DFT results

Formula, Case, Method, Remark, Result
OH-terminated α-cristobalite SiO2(101) bearing 4.9 single Si–OH groups per square nanometer, "surface O atom (bonded to Si, and to Mo of the adsorbate; 0.3 Å below the adsorbate-free surface's top heavy atom) beside the adsorbed product of the step O-MoCl4* + H2O2 → O-MoCl3(OOH)* + HCl (earlier: MoCl5 binds at O-H and loses Cl as HCl), surface concentration Γ = 0.61 nm⁻²", r2SCAN ΔSCF on r2SCAN+rVV10 geometries, "its lab check passed, but had no case like this; the product may have lower forms", "O 1s binding energy (referenced to the vacuum level of the adsorbate-free surface, calibrated to one measured line) 537.91 eV; ΔEB(O 1s) relative to the substrate line -0.06 eV; O 1s BE shift from the substrate line (initial-state part only) 1.15 eV; final-state (screening) contribution to the O 1s binding energy shift from the substrate line -1.21 eV"
hydroxyl-terminated wurtzite ZnO(0001) with bridging OH at a surface density of 5.6 nm⁻², "surface O atom (bonded to Zn, and to Si of the adsorbate; 0.1 Å above the adsorbate-free surface's top heavy atom) beside the adsorbed product of the step O-H* + SiH3(NiPr2) → O-SiH3* + HNiPr2, surface concentration Γ = 0.92 nm⁻²", r2SCAN ΔSCF on r2SCAN+rVV10 geometries, "its lab check passed, but had no case like this; the slab has an unscreened polarization field; the slab's own field lowers the top's lines by roughly 0.2 eV against the substrate's; the product may have lower forms", "O 1s binding energy (referenced to the vacuum level of the adsorbate-free surface, calibrated to one measured line) 533.98 eV; ΔEB(O 1s) relative to the substrate line 0.70 eV; O 1s BE shift from the substrate line (initial-state part only) 0.06 eV"
clean m-HfO2(-111), "surface O atom (bonded to 2 Hf, and to Ge of the adsorbate; 0.1 Å above the adsorbate-free surface's top heavy atom) beside reacted GeCl4 (split into Cl3Ge (on Hf and O) and Cl (on Hf)), surface concentration Γ = 0.76 nm⁻²", HSE06 ΔSCF on r2SCAN+rVV10 geometries, "its lab check passed, but had no case like this; other products may be lower", "O 1s binding energy (referenced to the vacuum level of the adsorbate-free surface, calibrated to one measured line) 536.81 eV; ΔEB(O 1s) relative to the substrate line 1.32 eV"
amorphous Al2O3 with a surface OH density of 7.2 nm⁻², "surface O atom (bonded to H and 2 Al, and to Hf of the adsorbate; donating an H bond to O; 1.3 Å below the adsorbate-free surface's top heavy atom) beside intact adsorbed Hf(OiPr)4, surface concentration Γ = 0.45 nm⁻²", r2SCAN ΔSCF on r2SCAN+rVV10 geometries, "its lab check passed, but had no case like this; one small patch, and a learned potential made the glass; the surface is metastable, as it has a lower form", "O 1s binding energy (referenced to the vacuum level of the adsorbate-free surface, calibrated to one measured line) 537.12 eV; ΔEB(O 1s) relative to the substrate line 1.09 eV; O 1s BE shift from the substrate line (initial-state part only) 0.79 eV; final-state (screening) contribution to the O 1s binding energy shift from the substrate line 0.30 eV"
hydroxylated (-111) facet of m-ZrO2 bearing 2.3 terminal and 2.3 bridging OH groups plus 2.3 adsorbed H2O per nm², "surface O atom (bonded to H and Zr, and to Zn of the adsorbate; level with the adsorbate-free surface's top heavy atom) beside the adsorbed product of the step O-H* + ZnEt2 → O-ZnEt* + C2H6, surface concentration Γ = 0.75 nm⁻²", HSE06 ΔSCF on r2SCAN+rVV10 geometries, "its lab check passed, but had no case like this; the product may have lower forms", "O 1s binding energy (referenced to the vacuum level of the adsorbate-free surface, calibrated to one measured line) 535.88 eV; ΔEB(O 1s) relative to the substrate line 1.38 eV"